First-principles data

formula  symmetry  functional  result
Ga10Si2O19  Cmc21  DFT (r2SCAN)  mean Bader charge (Ga) 2.00 e; mean Bader charge (Si) 3.31 e; mean Bader charge (O) -1.40 e
Mg2MnPd9  P4/mmm, No. 123  DFT (r2SCAN)  mean Bader charge (Mg) 1.62 e; mean Bader charge (Mn) 0.98 e; mean Bader charge (Pd) -0.47 e